Simulation summary

formula & functional & remark & result \\
\hline
R-3m B6O(0001) on R-3m Sr3V2O8(0001) & r2SCAN+rVV10 with HSE06 band edges & - & ΔE$_{v}$ (B$_{6}$O relative to Sr$_{3}$V$_{2}$O$_{8}$) 0.99 eV; ΔE$_{c}$ (B$_{6}$O relative to Sr$_{3}$V$_{2}$O$_{8}$) -1.44 eV \\
orthorhombic Cu$_{2}$SnTe$_{3}$(121) contact to trigonal La$_{2}$O$_{3}$(01-11) & r2SCAN+rVV10 with HSE06 band edges & this method failed a lab check: a barrier's change between two metals on one substrate & barrier height Φ$_{Bn}$ 3.23 eV; barrier height Φ$_{Bp}$ 2.05 eV \\
rhombohedral Bi$_{2}$Te$_{3}$(0001)/cubic GaN(110) junction & r2SCAN+rVV10 & - & work of separation (WoS) 0.36 J m⁻²; smallest cross-interface atomic separation 2.95 Å; interface dipole -0.37 eV \\
VGe$_{2}$/diamond(111) stack & r2SCAN with HSE06 band edges & this method failed its lab check & barrier height Φ$_{Bn}$ 3.82 eV; barrier height Φ$_{Bp}$ 1.48 eV \\
tetragonal CdGeAs$_{2}$(110) deposited on tetragonal MgSiAs$_{2}$(110) & r2SCAN+rVV10 & this method missed its lab check & ΔE$_{v}$ (CdGeAs$_{2}$ relative to MgSiAs$_{2}$) 0.53 eV; ΔE$_{c}$ (CdGeAs$_{2}$ relative to MgSiAs$_{2}$) -0.79 eV \\
cubic Ni$_{3}$Si(110)/hexagonal Mn$_{5}$Ge$_{3}$(10-10) junction & r2SCAN+rVV10 & - & work of separation (WoS) 3.78 J m⁻²; smallest cross-interface atomic separation 2.31 Å; work function difference (Ni$_{3}$Si minus Mn$_{5}$Ge$_{3}$) -0.60 eV \\
Ia-3 Lu2O3(110) on Im-3m Nb(110) & r2SCAN+rVV10 & this method missed its lab check & bulk static ε$_{zz}$ of the film material (z along the film normal) 11.8; optical permittivity ε$_{opt}$ of the film material (bulk crystal, along the film normal) 3.94 \\
Y(0001) bonded to LaAlO$_{3}$(10−10) (rhombohedral perovskite type) & r2SCAN+rVV10 & - & interlayer distance at the interface 1.17 Å \\